When PdSrSb2 (Cmcm) is calculated with r2SCAN+rVV10, the Fermi-level DOS projected onto Sr 4d orbitals (per eV per Sr atom) is 0.20, the Fermi-level DOS projected onto Pd 4d orbitals (per eV per Pd atom) is 0.27, the Fermi-level DOS projected onto Sb 5s orbitals (per eV per Sb atom) is 0.047 and the Fermi-level DOS projected onto Sb 5p orbitals (per eV per Sb atom) is 0.39.
When La5Al2Bi (I4/mcm) is calculated with DFT (r2SCAN), the Bi 6s orbital occupancy per atom is 1.6, the DOS-weighted average of E − EF over occupied Bi 6s states is -10.98 eV, the Bi 6p orbital occupancy per atom is 3.6 and the DOS-weighted average of E − EF over occupied Bi 6p states is -2.63 eV.
When tetragonal NaTaO3 (P4/mbm) is calculated with DFT (r2SCAN), the effective mass of holes in the a–b plane is 2.8 m0 and the effective mass of holes in the c direction is 1.1 m0.
We ran r2SCAN+U on CoZnSr3O6 (C2/c) and found that its me* along b is 8.9 m0 and its me* (⊥ bc) is 12 m0.
We ran DFT (r2SCAN) on Y3GeC (Cmcm) and found that its electric field gradient Vzz at Ge is 6.08 ×10²¹ V/m², its ηQ(Ge) is 0.10, its magnitude of the Ge quadrupole coupling constant is 28.8 MHz, its frequency of the uppermost Ge NQR line is 4.80 MHz, its electric field gradient Vzz at C is -0.14 ×10²¹ V/m² and its ηQ(C) is 0.87.
We ran r2SCAN + SOC on RhCr2V3 (P4/mmm) and found that its MCA constant is -0.23 MJ/m³ and its magnetic anisotropy ΔE is -0.022 meV per magnetic atom.
When C6H8MnO4 (C2/c) is calculated with hybrid DFT (HSE06), the theoretical direct gap Eg^dir is 5.14 eV.
We ran DFT (r2SCAN) on Ga6PtHf (R-3m) and found that its Hf 5d orbital occupancy per atom is 3.2, its DOS-weighted average of E − EF over occupied Hf 5d states is -2.55 eV, its Pt 5d orbital occupancy per atom is 8.9, its DOS-weighted average of E − EF over occupied Pt 5d states is -4.61 eV, its Ga 4s orbital occupancy per atom is 1.1 and its DOS-weighted average of E − EF over occupied Ga 4s states is -6.59 eV.
When AgAsSeO6 (P312) is calculated with DFT (r2SCAN), the electric field gradient Vzz at Ag is -5.34 ×10²¹ V/m², the ηQ(Ag) is 0.00, the electric field gradient Vzz at As is 1.83 ×10²¹ V/m², the ηQ(As) is 0.00, the magnitude of the As quadrupole coupling constant is 13.7 MHz and the frequency of the uppermost As NQR line is 6.87 MHz.
When Zn3Cr4P6O24 (P-1) is calculated with r2SCAN+U, the elastic tensor component C45 is 0.0 GPa, the elastic tensor component C46 is 1.2 GPa and the elastic tensor component C56 is 1.0 GPa.
We ran DFT (r2SCAN) on VMn2Tl3Se6 (C2/m) and found that its ρλ along the worst axis is 52.5 ×10⁻¹⁶ Ω m² and its spin polarization P of the electric current is 48 %.
We ran DFT (r2SCAN) on Zr2AuZn (Amm2) and found that its ρλ along the worst axis is 29.6 ×10⁻¹⁶ Ω m².
When PaCo2Tl3O6 (C2/m) is calculated with r2SCAN+U, the absolute value of the spin moment μS at the Co site (SOC included) is 2.62 μB.
When ZnAg2F5 (Cc) is calculated with DFT (r2SCAN), the dE_g/dP is -7.5 meV/GPa, the theoretical slope of Eg versus the natural logarithm of volume is 0.44 eV, the theoretical rate of change of the minimum vertical gap with the natural logarithm of volume is 0.86 eV, the d(log moment)/d(log volume) is 0.00 and the K is 58.6 GPa.
When SrAm2Ti2O7 (I4/mmm) is calculated with r2SCAN+U, the O 2p orbital occupancy per atom is 4.9 and the DOS-weighted average of E − EF over occupied O 2p states is -5.29 eV.
When La2Pd3AlSn4 (P-4m2) is calculated with DFT (r2SCAN), the electronic DOS at the Fermi energy is 0.36 per eV per atom.
When Cr2Se3 (R-3m) is calculated with r2SCAN+rVV10, the distance between the nearest chromium and selenium atoms is 2.47 angstrom.
When Zn5TeSe4 (I-4m2) is calculated with DFT (r2SCAN), the Se 4p orbital occupancy per atom is 5.2 and the selenium 4p band centre (filled states only, valence band top at zero) is -2.76 eV.
When Co2Fe3 (R-3m) is calculated with DFT (r2SCAN), the distance between the nearest iron and cobalt atoms is 2.43 angstrom.
When SrZnC2O6 (R-3) is calculated with DFT (r2SCAN), the effective mass of holes in the a–b plane is 2.8 m0 and the effective mass of holes in the c direction is 6.7 m0.
When Ti5CN4 (R-3m) is calculated with DFT (r2SCAN), the ε′(633 nm) is -3.9 and the ε2 at 633 nm is 3.3.
When HgUO2(TeO3)2 (C2/m) is calculated with r2SCAN+rVV10, the DOS effective mass md* of the conduction band is 28 m0, the effective density of states in the conduction band at room temperature is 3.7e+21 per cm³, the energy separation to the next conduction band is 0.16 eV, the mh* is 1.3 m0, the in-plane hole effective mass is 1.5 m0 and the effective hole mass for density of states calculations is 1.4 m0.
When PtK2As2 (Cmcm) is calculated with r2SCAN+rVV10, the average Bader volume of K is 22.3 Å^3, the average Bader volume of Pt is 24.7 Å^3 and the average Bader volume of As is 33.6 Å^3.
When FeTlBr3 (Pnma) is calculated with r2SCAN+U+rVV10, the absolute value of the spin moment μS at the Fe site (SOC included) is 3.60 μB.
When Ba2GeS4 (Ama2) is calculated with r2SCAN+rVV10 shifted to the HSE06 gap, the n (E ∥ a, λ = 589 nm) is 2.26, the refractive index along the b axis at 589 nm is 2.21 and the refractive index for 589 nm light polarised parallel to the c-axis is 2.27.
When PtPdSi (Pnma) is calculated with DFT (r2SCAN), the ρλ along the worst axis is 44.8 ×10⁻¹⁶ Ω m².
When RaAc2ZnS5 (I4/mcm) is calculated with r2SCAN+rVV10, the electric field gradient Vzz at Ac is -11.7 ×10²¹ V/m² and the ηQ(Ac) is 0.20.
We ran r2SCAN+rVV10 on NiNbRb2S4 (Fddd) and found that its valence-band separation Ev1 − Ev2 within the VBM spin channel is 0.00 eV.
When IrYH5 (Immm) is calculated with DFT (r2SCAN), the electric field gradient Vzz at Y is 7.92 ×10²¹ V/m² and the ηQ(Y) is 0.87.
We ran r2SCAN+rVV10 shifted to the HSE06 gap on C12H15Cl2NO2S (Cc) and found that its lowest photon energy with direct absorption coefficient α_dir ≥ 1 μm⁻¹ is 4.83 eV, its theoretical absorption onset relative to the band gap is 0.02 eV, its lowest photon energy with direct absorption coefficient α_dir ≥ 10 μm⁻¹ is 4.84 eV, its α_dir(589 nm) is 0.00 per μm and its ideal solar cell efficiency η (thickness L = 0.5 μm, direct absorption) is 0.0 %.
When Pd5AgZn6 (Cmmm) is calculated with DFT (r2SCAN), the average Bader volume of Pd is 16.8 Å^3, the average Bader volume of Ag is 16.4 Å^3 and the average Bader volume of Zn is 11.6 Å^3.
We ran DFT (r2SCAN) on FeTi2Hf8Sb5 (I422) and found that its μ_0M_s is 0.076 T and its spin polarization P at the Fermi energy is -20 %.